At the r2SCAN level, orthorhombic Mg₅S₃Se₂ (Immm) shows a hole effective mass (harmonic mean over directions) of 0.603 m_e.
According to r2SCAN+D3(BJ), a sheet of MgSn3O4 (C2/m) (1 layer) has a hole effective mass (harmonic mean over directions) of 3.182 m_e.
At the r2SCAN+D3(BJ) level, Sn3Se2S4 (P-1) (remark: doubtful) shows a hole effective mass (harmonic mean over directions) of 0.902 m_e.
According to r2SCAN+SOC, Ba2SnTe3 (C2/c) (remark: doubtful) has a hole effective mass (harmonic mean over directions) of 1.151 m_e.
According to vdW-DF2, monoclinic Mg₄SnTe₄Se (Cm) has a hole effective mass (harmonic mean over directions) of 1.190 m_e.
At the r2SCAN+D3(BJ) level, a sheet of monoclinic PoHgSe₂ (C2/m) (3-layer slab) shows a hole effective mass (harmonic mean over directions) of 0.776 m_e.
At the HSE06 level, monoclinic Rb₂Pt₄SeS₅ (Cm) (remark: doubtful: two programs disagree under PBEsol) shows a hole effective mass (harmonic mean over directions) of 1.546 m_e.
According to rev-vdW-DF2, Bi4SeS2Te3 (Pm) (remark: doubtful: the gap is so narrow that the bands may be inverted) has a hole effective mass (harmonic mean over directions) of 0.299 m_e.
According to MS0, orthorhombic CsLiCu₂Br₄ (I222) has a hole effective mass (harmonic mean over directions) of 1.991 m_e.
At the r2SCAN+rVV10 level, tetragonal Na₄InBr₅ (I4/m) shows a hole effective mass (harmonic mean over directions) of 0.502 m_e.
According to LDA, monoclinic Li₄Zn₂SiGeS₈ (C2) has a hole effective mass (harmonic mean over directions) of 0.661 m_e.
According to SCAN+rVV10, tetragonal RbKNaReO₄ (I4̄) (remark: doubtful) has a hole effective mass (harmonic mean over directions) of 6.968 m_e.
According to rVV10, monoclinic Mg₂BrI₃ (Pm) has a hole effective mass (harmonic mean over directions) of 0.672 m_e, a VRH shear modulus G of 10.21 GPa, a modulus of elasticity (Hill average) of 26.11 GPa and a Hill-averaged Poisson ratio of 0.278.
According to r2SCAN, a sheet of monoclinic Sn₂Pt₂SSe₇ (Cm) (2-layer slab) has a hole effective mass (harmonic mean over directions) of 0.435 m_e.
According to rVV10, a sheet of monoclinic ScTl₅S₄ (C2/m) (1 monolayer) (remark: doubtful: the gap is so narrow that the bands may be inverted) has a hole effective mass (harmonic mean over directions) of 0.283 m_e.
At the PBEsol level, orthorhombic ScAgZrS₄ (Imma) shows a hole effective mass (harmonic mean over directions) of 0.318 m_e.